{"compound": "La3NS3", "space_group": "Pnma", "method": "r2SCAN shifted to the HSE06 gap", "refractive index extrapolated to infinite wavelength": 2.51, "ε_inf": 6.31, "RI at 589 nm": 2.69, "optical birefringence (λ → ∞)": 0.016, "birefringence value (Δn) at λ = 589 nm": 0.023, "threshold energy for direct absorption of 1 per micrometer [eV]": 2.80}
{"compound": "C14H32Gd2O28", "space_group": "P-1", "method": "HSE06", "calculated E_g [eV]": 5.69}
{"compound": "SrPdZn", "space_group": "P-6m2", "method": "r2SCAN", "imaginary part of the dielectric constant due to interband transitions at 3 eV": 6.5, "imaginary part of the dielectric constant due to interband transitions at 5 eV": 2.4}
{"compound": "CaYF5", "space_group": "C2/c", "method": "r2SCAN", "electron band mass [m₀]": 2.20}
{"compound": "Sr3CoNbO7", "space_group": "Cm", "method": "r2SCAN+U", "atomic volume [Å^3/atom]": 13.6}
{"compound": "ZrPd8Ga2", "space_group": "C2/m", "method": "r2SCAN", "avg. Bader vol. (Zr) [Å³]": 12.5, "avg. Bader vol. (Pd) [Å³]": 16.6, "avg. Bader vol. (Ga) [Å³]": 11.6}
{"compound": "Nb2RuPtSn2", "space_group": "I-42d", "method": "r2SCAN shifted to the HSE06 gap", "calculated absorption threshold measured from the band-gap energy [eV]": 0.46, "threshold energy for direct absorption of 10 per micrometer [eV]": 1.90, "direct optical absorption coefficient α at λ = 589 nm [per μm]": 29, "ideal solar cell efficiency for a 0.5 μm thick absorber with direct absorption only [%]": 20.4}
{"compound": "Ba8AgBi5", "space_group": "I-4", "method": "r2SCAN+rVV10", "closest Ba–Bi contact distance [angstrom]": 3.48, "closest Ba–Ag contact distance [angstrom]": 3.62}